Calculated properties

According to harmonic transition-state theory on optB88-vdW//rev-vdW-DF2, NiCl₂(ads) → NiCl(ads) + Cl(ads) on Si-terminated NiSi₂(111) at an Cl precoverage of 8.7 nm⁻² (surface cell area 1.15 nm²) (remark: the same calculation in rev-vdW-DF2 missed its lab check on clean surfaces' barriers; the surface itself rearranges; the saddle has no imaginary mode on a rigid slab) has a log10(kf/s⁻¹) at 200 °C of 7.4, a log10(kf/s⁻¹) at 300 °C of 8.4 and a log10(kf/s⁻¹) at 400 °C of 9.1.
According to harmonic transition-state theory on rev-vdW-DF2, the reaction Rh(hfac)(CO)* → Rh(hfac)* + CO* on Rh(100) (hfac: hexafluoroacetylacetonate) (remark: this method missed its lab check on barriers) has a log10(kf/s⁻¹) at 200 °C of 8.0, a log10(kf/s⁻¹) at 300 °C of 8.9 and a log10(kf/s⁻¹) at 400 °C of 9.5.
According to harmonic transition-state theory on rev-vdW-DF2, the reaction Ru(hfac)2(CO)2* + O* → Ru(hfac)2(CO)* + CO2* on Ru(0001) (hfac: hexafluoroacetylacetonate) (remark: this method missed its lab check on barriers; a lower path, on which other bonds change too, may exist) has a log10 of the forward rate constant in s⁻¹ at 200 °C, per site at unit coverages of -7.7, a log10 of the forward rate constant in s⁻¹ at 300 °C, per site at unit coverages of -4.0, a log10 of the forward rate constant in s⁻¹ at 400 °C, per site at unit coverages of -1.4 and a log10(k_rev/s⁻¹) at 300 °C, per site at unit coverages of -6.2.
According to harmonic transition-state theory on r2SCAN+rVV10//rev-vdW-DF2, the CH₃CH₂CH* → CH₃CH₂C* + H* step on a θ-CuAl₂(101) slab with mixed Al/Cu termination (remark: the same calculation in rev-vdW-DF2 missed its lab check on barriers) has a log10(kf/s⁻¹) at 200 °C of 2.3, a log10(kf/s⁻¹) at 300 °C of 4.1, a log10(kf/s⁻¹) at 400 °C of 5.5 and a log10(k_rev/s⁻¹) at 300 °C, per site at unit coverages of 6.3.
According to harmonic transition-state theory on RPBE//rev-vdW-DF2, the reaction Ru(C6H6)(chd)* → Ru(chd)* + C6H6* on Al-terminated RuAl(100) precovered with 16.1 H per nm² (1.61 nm² cell, chd: 1,3-cyclohexadiene) (remark: DFT didn't follow the whole path; may be too fast, as any rise to the separated fragments isn't counted) has a log10(kf/s⁻¹) at 200 °C of 0.2, a log10(kf/s⁻¹) at 300 °C of 2.5 and a log10(kf/s⁻¹) at 400 °C of 4.1.
According to harmonic transition-state theory on RPBE//rev-vdW-DF2, the reaction OC(O)CC(O)O* → OC(O)CCO* + O* on Ir(100) (remark: the saddle has no imaginary mode on a rigid slab) has a log10(kf/s⁻¹) at 200 °C of 6.3, a log10(kf/s⁻¹) at 300 °C of 7.6, a log10(kf/s⁻¹) at 400 °C of 8.6 and a log10(k_rev/s⁻¹) at 300 °C, per site at unit coverages of 8.9.
At the harmonic transition-state theory on RPBE//rev-vdW-DF2 level, the reaction MoHCp(CO)3* → MoCp(CO)3* + H* on Mo(110) precovered with 1.7 (Cp) per nm² (surface cell area 1.75 nm²) (remark: an adsorbed state may be short-lived; it may split as it lands; may be too fast, as any rise to the separated fragments isn't counted) shows a log10(kf/s⁻¹) at 200 °C of 13.0, a log10(kf/s⁻¹) at 300 °C of 13.0 and a log10(kf/s⁻¹) at 400 °C of 13.0.
According to harmonic transition-state theory on optB88-vdW//rev-vdW-DF2, the dissociation of adsorbed Hf(NH₃)Cl₃ into adsorbed Hf(NH₂)Cl₃ and H on the Hf/N-terminated HfN(100) surface (remark: the same calculation in rev-vdW-DF2 missed its lab check on barriers; the barrier may be too low, as DFT didn't follow the whole path) has a log10(kf/s⁻¹) at 200 °C of 10.8, a log10(kf/s⁻¹) at 300 °C of 11.0, a log10(kf/s⁻¹) at 400 °C of 11.2 and a log10(k_rev/s⁻¹) at 300 °C, per site at unit coverages of -4.8.
At the harmonic transition-state theory on r2SCAN+rVV10//rev-vdW-DF2 level, the reaction CH2NH* → CH2* + NH* on Al-terminated NiAl(100) (remark: the same calculation in rev-vdW-DF2 missed its lab check on barriers) shows a log10(kf/s⁻¹) at 200 °C of -1.6, a log10(kf/s⁻¹) at 300 °C of 1.1, a log10(kf/s⁻¹) at 400 °C of 3.1, a log10(k_rev/s⁻¹) at 300 °C, per site at unit coverages of -3.0 and a log10 of the reaction probability per incident gas molecule at 300 °C of 0.0.
At the harmonic transition-state theory on rev-vdW-DF2 level, the elementary reaction MoO₂Br₂* → MoOBr₂* + O* on Si-terminated MoSi₂(112) (tetragonal phase) at a preadsorbed Si coverage of 16.9 nm⁻² (surface cell area 1.24 nm²) (remark: this method missed its lab check on clean surfaces' barriers; the surface itself rearranges; the layer rearranges into a lower form than its reference; the layer has a lower arrangement that the search missed; the barrier may be too high, as the path starts above the reactants' lowest state; counts from the reactant's rearranged layer; the top may be too high, as its layer is in a higher form than the reactant's; may be too fast, as any rise to the separated fragments isn't counted) shows a log10(kf/s⁻¹) at 200 °C of 7.6, a log10(kf/s⁻¹) at 300 °C of 8.4 and a log10(kf/s⁻¹) at 400 °C of 9.0.
At the harmonic transition-state theory on optB88-vdW//rev-vdW-DF2 level, Si₂Cl₆* → 2 SiCl₃* over the (111) face of C54-structured TiSi₂, Si-terminated and bearing 3.7 N(CH₃)₂ per nm² (surface cell area 1.36 nm²) (remark: the same calculation in rev-vdW-DF2 missed its lab check on clean surfaces' barriers; only an estimate, as no saddle converged; may be too fast, as any rise to the separated fragments isn't counted) shows a log10(kf/s⁻¹) at 200 °C of -4.1, a log10(kf/s⁻¹) at 300 °C of -0.8, a log10(kf/s⁻¹) at 400 °C of 1.5 and a log10 of the reactive sticking probability at 300 °C, assuming no blocking by the layer of -12.1.
According to harmonic transition-state theory on RPBE//rev-vdW-DF2, the reaction NiCp(NO)* → Ni(NO)* + (Cp)* on Ni/Si-terminated NiSi(111) precovered with 2.6 N(CH3)2 per nm² (surface cell area 1.16 nm²) (remark: the layer rearranges into a higher form than its reference, and a lower one may exist; an adsorbed state may be short-lived; the path may rise further; only an estimate, as no saddle converged; may be too fast, as any rise to the separated fragments isn't counted; the reactant is unbound in this method, so this means little) has a log10(kf/s⁻¹) at 200 °C of -4.7, a log10(kf/s⁻¹) at 300 °C of -1.7 and a log10(kf/s⁻¹) at 400 °C of 0.4.
At the harmonic transition-state theory on rev-vdW-DF2 level, Al(CH₃)₂Cl(ads) → Al(CH₃)Cl(ads) + CH₃(ads) on Ni₂Al₃(10-11) with Al termination (remark: this method missed its lab check on barriers) shows a log10(kf/s⁻¹) at 200 °C of 10.4, a log10(kf/s⁻¹) at 300 °C of 10.8, a log10(kf/s⁻¹) at 400 °C of 11.1, a log10(k_rev/s⁻¹) at 300 °C, per site at unit coverages of 7.7 and a log10 of the reaction probability per incident gas molecule at 300 °C of 0.0.
At the harmonic transition-state theory on optB88-vdW//rev-vdW-DF2 level, the reaction Al(CH₃CH(CH₂)CH₃)Br* → Al(CH₃CH(CH₂)CH₃)* + Br* on Al-terminated D023-ZrAl₃(110) (remark: the same calculation in rev-vdW-DF2 missed its lab check on barriers) shows a log10(kf/s⁻¹) at 200 °C of 10.9, a log10(kf/s⁻¹) at 300 °C of 11.1, a log10(kf/s⁻¹) at 400 °C of 11.2 and a log10(k_rev/s⁻¹) at 300 °C, per site at unit coverages of 11.2.
At the harmonic transition-state theory on optB88-vdW//rev-vdW-DF2 level, AlH(CH₃)₂* → AlH(CH₃)* + CH₃* on F-precovered (11.9 nm⁻²) Al/Rh-terminated RhAl(110) (surface cell area 1.01 nm²) (remark: the same calculation in rev-vdW-DF2 missed its lab check on clean surfaces' barriers; the surface itself rearranges; an adsorbed state may be short-lived; it may split as it lands; the layer has a lower arrangement that the search missed; may include a further rebuilding of the surface; may be too fast, as any rise to the separated fragments isn't counted) shows a log10(kf/s⁻¹) at 200 °C of 10.9, a log10(kf/s⁻¹) at 300 °C of 11.3 and a log10(kf/s⁻¹) at 400 °C of 11.5.
At the harmonic transition-state theory on rev-vdW-DF2 level, CH₃* + SiCl* formation from SiClCH₃* on the (210) plane of HfSi with a terminating Si layer (unit cell edges b < c < a) (remark: this method missed its lab check on barriers) shows a log10(kf/s⁻¹) at 200 °C of 1.1, a log10(kf/s⁻¹) at 300 °C of 3.2, a log10(kf/s⁻¹) at 400 °C of 4.8 and a log10(k_rev/s⁻¹) at 300 °C, per site at unit coverages of 10.2.
According to harmonic transition-state theory on RPBE//rev-vdW-DF2, the reaction H2* → 2 H* on Co/Si-terminated CoSi(100) precovered with 13.7 Si per nm² (surface cell area 1.17 nm²) has a log10(kf/s⁻¹) at 200 °C of 2.6, a log10(kf/s⁻¹) at 300 °C of 3.8, a log10(kf/s⁻¹) at 400 °C of 4.6, a log10(k_rev/s⁻¹) at 300 °C, per site at unit coverages of -1.0 and a log10 of the reaction probability per incident gas molecule at 300 °C of -8.2.
At the harmonic transition-state theory on rev-vdW-DF2 level, the reaction SiF* → F* + Si* on Si-terminated NbSi2(10-12) precovered with 13.7 Si per nm² (surface cell area 1.53 nm²) (remark: this method missed its lab check on clean surfaces' barriers; the surface itself rearranges; the layer has a lower arrangement that the search missed) shows a log10(kf/s⁻¹) at 200 °C of 7.9, a log10(kf/s⁻¹) at 300 °C of 8.8, a log10(kf/s⁻¹) at 400 °C of 9.4 and a log10(k_rev/s⁻¹) at 300 °C, per site at unit coverages of 5.5.
According to harmonic transition-state theory on r2SCAN+rVV10//rev-vdW-DF2, the reaction Co(tmeda)Cl2* → CoCl2* + tmeda* on Si-terminated CoSi2(111) precovered with 2.7 N(CH3)2 per nm² (1.49 nm² cell, tmeda: tetramethylethylenediamine) (remark: the same calculation in rev-vdW-DF2 missed its lab check on clean surfaces' barriers; a bond is so stretched that an adsorbate may be little more than its pieces; includes a transfer of charge that depends on the cell, and is probably overstated; DFT didn't follow the whole path; may be too fast, as any rise to the separated fragments isn't counted; further bonds break past the saddle) has a log10(kf/s⁻¹) at 200 °C of 0.5, a log10(kf/s⁻¹) at 300 °C of 3.0 and a log10(kf/s⁻¹) at 400 °C of 4.8.
At the harmonic transition-state theory on optB88-vdW//rev-vdW-DF2 level, the reaction Sc(acac)3* → Sc(CH3C(O)CHC(CH2)O)(acac)2* + H* on Al/Sc-terminated Al3Sc(111) precovered with 1.5 acac per nm² (2.03 nm² cell, acac: acetylacetonate) (remark: the same calculation in rev-vdW-DF2 missed its lab check on clean surfaces' barriers; the barrier may be too high, as the path starts above the reactants' lowest state; the layer rearranges into a higher form than its reference, and a lower one may exist; may be too fast, as any rise to the separated fragments isn't counted) shows a log10(kf/s⁻¹) at 200 °C of 3.5, a log10(kf/s⁻¹) at 300 °C of 5.1, a log10(kf/s⁻¹) at 400 °C of 6.3 and a log10 of the reactive sticking probability at 300 °C, assuming no blocking by the layer of 0.0.